First-principles data

| Compound | Space group | Case | Functional | Remark | Result | experimental value |
|---|---|---|---|---|---|---|
| FeMoV2 | F-43m, cubic | - | MACE-MPA-0 (machine-learned potential) | - | wavenumber of the lowest-lying optical phonon at the Brillouin zone centre (negative if imaginary) 206.4 1/cm | - |
| H4SnNCl3 | R3, rhombohedral | 4.5 GPa | r2SCAN+D3(BJ) | without LO-TO splitting | top zone-centre optical mode 3422 1/cm | - |
| ordered InP0.25As0.25Sb0.5 | Pmm2, orthorhombic | - | DFT (PBEsol) | - | bulk modulus 51 GPa | - |
| ordered Cd0.8Hg0.2Se | I-4m2, tetragonal | - | DFT (PBEsol) | - | elastic stiffness constant C44 22.22 GPa; Hill-averaged Poisson ratio 0.366; polycrystalline longitudinal elastic wave velocity v_l 3.428 km/s; transverse acoustic velocity v_T in polycrystalline form 1.574 km/s; θ_D from the mean sound velocity 173.4 K | - |
| Cu3PSSe3 | Cm, monoclinic | - | DFT (PBEsol) | - | bulk modulus 80 GPa | - |
| Ag2CO3 | P21/m | +0.75% shear strain between [001] and [010] | DFT-LDA | - | computed band gap E_g 0.43 eV | unstrained Ag2CO3 (monoclinic, P21/m): band gap = 2.5 eV |
| CaS2 | I4/mcm, tetragonal | - | r2SCAN meta-GGA | - | wavenumber of the lowest-lying optical phonon at the Brillouin zone centre (negative if imaginary) 123.9 1/cm; lattice thermal conductivity at 300 K, averaged over x, y and z 7.005 W/m-K; κ_L perpendicular to c at 300 K 7.690 W/m-K; lattice thermal conductivity κ_L along c at 300 K 5.633 W/m-K; directionally averaged lattice thermal conductivity at 300 K without isotope scattering 7.162 W/m-K | - |
| ZnRbNaS2 | P3m1, trigonal | - | HSE06 hybrid DFT | - | computed direct gap E_g,dir 2.072 eV | - |